DFT results

Calculations on the reaction O-[C3H9Si]* + NiCp2 → O-Ni(C5H5)* + [C3H9Si]C5H5 (NiCp2 = bis(cyclopentadienyl)nickel) at a full inhibitor layer of (dimethylamino)trimethylsilane (bound by SiMe3(NMe2) + H* → SiC3H9* + C2H7N; 2.8 per nm²), less one molecule per cell, on amorphous SiO₂ with 4.1 OH/nm² (surface cell area 1.45 nm²) with HSE06-D3(BJ)//r2SCAN+rVV10 (remark: not checked against measurements; includes a rearrangement of the surface; one patch of a glass that a learned potential made; the slab has a lower form) yield an overall reaction energy, separated reactants to separated products of 1.80 eV.